{"compound": "hexagonal Ti2MgSe3", "space_group": "#194", "method": "r²SCAN", "shear modulus μ [GPa]": 46, "modulus of elasticity [GPa]": 114}
{"compound": "tetragonal GaMn4CrV2", "space_group": "#139", "method": "r²SCAN", "total magnetic moment per atom [μB per atom]": 0.6}
{"compound": "AgGaS2", "space_group": "P2/m", "system": "(011) surface", "method": "r²SCAN", "E_surf [J/m^2]": 0.3}
{"compound": "orthorhombic GaFe2Rb3O6", "space_group": "#17", "method": "HSE06", "computed Eg [eV]": 4.5}
{"compound": "triclinic Ni3NaK2O6", "space_group": "#2", "method": "r²SCAN", "largest local moment [μB]": 0.71, "magnetization [T]": 0.00, "magnetic energy difference ΔE = E_other − EFM (lowest-energy other order) [meV per magnetic atom]": -21.8}
{"compound": "V2FeB2", "space_group": "P4/mbm", "method": "r²SCAN", "density ρ [g/cm^3]": 6.35, "decomposition energy (negative if stable) [meV per atom]": 51, "atomisation energy per atom [eV per atom]": 5.96, "density of states at the Fermi level [per eV per atom]": 0.40}
{"compound": "monoclinic PtZr2Sb4", "space_group": "#11", "method": "r2SCAN+rVV10", "mean atomic volume [A^3/atom]": 23}
{"compound": "orthorhombic Ru2MgTe5", "space_group": "#31", "method": "r2SCAN+rVV10", "computed Eg [eV]": 0.5}
{"compound": "monoclinic MoSnO5", "space_group": "#14", "method": "r2SCAN+rVV10", "E_form [eV per atom]": -2.0}
{"compound": "hexagonal Co3Fe3Ta4Si2", "space_group": "#187", "method": "r²SCAN", "computed Eg [eV]": 0.0}
{"compound": "tetragonal MnCdGeO4", "space_group": "#91", "method": "r2SCAN+U+rVV10", "largest local moment [μB]": 4.21, "magnetization [T]": 0.00, "magnetic energy difference ΔE = E_other − EFM (lowest-energy other order) [meV per magnetic atom]": -12}
{"compound": "MnF3", "space_group": "C2/c", "method": "HSE06", "computed smallest valence-to-conduction band separation at the same k-point [eV]": 2.38, "density ρ [g/cm^3]": 3.41, "decomposition energy (negative if stable) [meV per atom]": -94, "experiment": "density = 3.701 g/cm³ (monoclinic, VF3 type, powder, 291 K, X-ray diffraction)"}